1. TlC₃H₂S in No. 2: DFT-r2SCAN hole Frohlich coupling 3.82, hole polaron binding 58 meV, mean longitudinal polar phonon 14 meV
2. KFeSe₂ in No. 15: r²SCAN+rVV10 vibrational free energy (50 K) 25 meV/atom, vibrational free energy (100 K) 19 meV/atom, vibrational free energy (200 K) -5 meV/atom, vibrational free energy (298 K) -41 meV/atom, vibrational free energy (600 K) -194 meV/atom, vibrational free energy (1000 K) -457 meV/atom
3. GaCrGeO₆ in No. 102: r²SCAN+U (remark: may be too low, without LO-TO splitting) highest phonon frequency 797 cm-1
4. AgIn₃Se₅ in No. 1: HSE06+SOC undoped conductivity over relaxation time (best conducting, 900 K) 0.0018 ×10¹⁸ per Ω m s, undoped conductivity over relaxation time (second, 900 K) 0.0017 ×10¹⁸ per Ω m s, undoped conductivity over relaxation time (third, 900 K) 0.0015 ×10¹⁸ per Ω m s
5. K₂NiP₂ in No. 63: DFT-r2SCAN rms displacement along one axis at 298 K (K) 0.150 Å, rms displacement along one axis at 298 K (Ni) 0.118 Å, rms displacement along one axis at 298 K (P) 0.122 Å
6. Ba₂CaGa₂P₄ in No. 12, T/K = 600: r²SCAN+rVV10 frequency below which heat is carried in 100 nm grains (50%) 55 cm-1, frequency below which heat is carried in 100 nm grains (90%) 156 cm-1
7. MnAlSi in I4mm: DFT-r2SCAN strongest infrared line 314 cm-1, strongest infrared line's intensity 3101 km/mol, total infrared intensity 4726 km/mol, highest polar longitudinal frequency 512 cm-1
8. K₃InP₂ in No. 72, T/K = 300: r²SCAN+rVV10 lattice thermal conductivity (a) 1.1 W/(m K), lattice thermal conductivity (b) 1.1 W/(m K), lattice thermal conductivity (c) 1.3 W/(m K)
9. ordered CaHf₀.₅Zr₀.₅O₃ in No. 14, T/K = 600: DFT-r2SCAN lattice thermal conductivity 2.5 W/(m K), isotopically pure lattice thermal conductivity 2.5 W/(m K), lattice thermal conductivity in 100 nm grains 2.2 W/(m K), lattice thermal diffusivity 0.82 mm²/s, isochoric heat capacity 3.04 MJ/(m³ K), heat capacity weighted anharmonic linewidth percent of frequency 6.1
10. Ca₂ZnSbP in No. 11: r²SCAN+rVV10 and r²SCAN strongest infrared line 368 cm-1, strongest infrared line's intensity 583 km/mol, total infrared intensity 2177 km/mol, highest polar longitudinal frequency 401 cm-1
11. Na₃Ca₃InP₄ in No. 186: DFT-r2SCAN (remark: without LO-TO splitting) highest zone-center phonon frequency 334 cm-1
12. Rb2NaTiF6 in Immm: r²SCAN+U and HSE06 strongest infrared line 504 cm-1, strongest infrared line's intensity 479 km/mol, total infrared intensity 2163 km/mol, highest polar longitudinal frequency 583 cm-1
13. Ba₄Sn₂O in No. 11, holes: HSE06+SOC Seebeck coefficient at 600 K (doping 1e+18 per cm³) -23 μV/K, Seebeck coefficient at 600 K (doping 1e+19 per cm³) -17 μV/K, Seebeck coefficient at 600 K (doping 1e+20 per cm³) 35 μV/K, Seebeck coefficient at 600 K (doping 1e+21 per cm³) 20 μV/K
14. CaAlSiH in No. 156, electrons as charge carriers: r²SCAN+SOC (remark: The undoped crystal's own electrons and holes change the coefficient by 10 μV/K or more up to 10¹⁸ per cm³ at 600 K and up to 10¹⁹ at 900 K, and the second set's often at heavier doping and lower temperature too. Those values hang on the gap, and on giving electrons and holes the same relaxation time. r2SCAN usually makes a gap too narrow. HSE06 gives these bands a gap of 0.89 eV) highest power factor over relaxation time (300 K) 19 ×10¹⁰ W/(m K² s), highest power factor over relaxation time (600 K) 46 ×10¹⁰ W/(m K² s), highest power factor over relaxation time (900 K) 76 ×10¹⁰ W/(m K² s)
15. stannite Cu2CdSiTe4 in I-42m: r²SCAN+rVV10 highest phonon frequency 363 cm-1, highest longitudinal phonon frequency at gamma 363 cm-1, mean phonon frequency 141 cm-1, Debye temperature of the mean phonon frequency 270 K, widest phonon gap 144 cm-1, zero point energy 26.2 meV/atom
16. CuCrGeS₄ in No. 74: DFT-r2SCAN rms displacement along one axis at 298 K (Cu) 0.097 Å, rms displacement along one axis at 298 K (Cr) 0.071 Å, rms displacement along one axis at 298 K (Ge) 0.083 Å, rms displacement along one axis at 298 K (S) 0.076 Å